Computed values

| Formula | Symmetry | System | Theory | Remark | Result |
|---|---|---|---|---|---|
| Mg₃N₂ | No. 206 | N vacancy hopping, ion charge: -3, path: the easiest | r²SCAN on a learned potential's paths | - | migration barrier 2.30 eV |
| Cu₂O | No. 224 | migration of the Mo interstitial, cuprite, +2 charge state | HSE | The search reached its limit of time before it had tried every likely hop, so a lower path is likelier than usual; The other spins' values for the smaller cell count from the closed shell's lowest compact form, which in r2SCAN lies 0.32 eV above this record's lowest form in that cell | migration barrier (in all three dimensions) 1.03 eV |
| GaAs | - | migration of the F interstitial, -1 charge state | HSE | not checked against measurements | migration barrier (in all three dimensions) 1.03 eV |
| Al₂O₃ | - | O vacancy hopping, corundum, +2 charge state | HSE | not checked against measurements | migration barrier (one hop, over the third shortest distance, 2.73 Å) 1.97 eV |
| LiTaO₃ | No. 161 | migration of the Zn interstitial, rhombohedral, +2 charge state | r²SCAN | - | migration barrier (within the (0 0 1) plane) 1.87 eV; upper bound on the migration barrier (in all three dimensions) 2.21 eV |
| TiO₂ | No. 141 | Si–vacancy pair moving on the Ti sublattice, anatase, -4 charge state | HSE | - | migration barrier (along [1 0 0]) 2.36 eV; top of the highest hop in which the guest moves 1.30 eV |
| Sr5Sn2As6 | Pbam | As migration by the interstitial mechanism, path: the easiest | r²SCAN+rVV10 on a learned potential's paths | - | migration barrier 0.85 eV |
| SiC | - | P–vacancy pair moving on the Si sublattice, 4H, -2 charge state, unpaired electrons: 1 | r²SCAN | this method missed its lab check | migration barrier (within the (0 0 1) plane) 3.36 eV |
| Si3N4 | P63/m | Al migration by the interstitial mechanism, β-phase, charge +1 | HSE | - | migration barrier (along [0 0 1]) 0.41 eV |
| Sc2CoSi2 | C2/m | Sc migration by the interstitial mechanism, path: the easiest | r²SCAN on a learned potential's paths | - | migration barrier 0.38 eV |
| GeO₂ | No. 152 | migration of the Sn interstitial, α-quartz, +2 charge state | r²SCAN | - | migration barrier (along [0 0 1]) 0.17 eV; upper bound on the migration barrier (in all three dimensions) 1.39 eV |
| ZnTe | - | migration of the O interstitial, neutral | HSE | this method missed its lab check | migration barrier (in all three dimensions) 1.02 eV |
| LaAlO₃ | No. 167 | migration of the Cl interstitial, rhombohedral, -1 charge state | r²SCAN | The lowest form's or the saddle's largest moves, in the smaller cell and then in HSE06, add up to over 0.8 Å, so HSE06's value is less sure | migration barrier (in all three dimensions) 1.05 eV |
| ordered Hf₀.₅Zr₀.₅O₂ | - | migration of the Co interstitial, ordered ferroelectric, +3 charge state | RPA+ on r²SCAN's orbitals | At the highest saddle the closed shell isn't the lowest electronic state; If the spin changes on the way, to 2 unpaired electrons, the barrier in r2SCAN in the smaller cell could be as low as 3.18 eV; If the spin changes on the way, to 4 unpaired electrons, the barrier in r2SCAN could be as low as 2.86 eV; If the spin changes on the way, to 4 unpaired electrons, the barrier in HSE06 could be as low as 2.88 eV; this method missed its lab check | migration barrier (along [1 0 0]) 3.51 eV |
| BN | - | migration of the Ni interstitial, zinc-blende, neutral | CCSD(T) embedded in RPA+ | this method missed its lab check | migration barrier (in all three dimensions) 1.45 eV |
| ZnS | F-43m | Ru migration by the interstitial mechanism, zinc-blende, charge 0, unpaired electrons: 2 | HSE | - | migration barrier (in all three dimensions) 0.70 eV |